DFT results

Within r2SCAN meta-GGA, Ac3Ir2RhSn3 [#189] is found to have a ΔEf of -0.80 eV per atom.

orthorhombic O5TiY2 was studied in HSE06 hybrid DFT, where its ΔEf equals -3.60 eV per atom.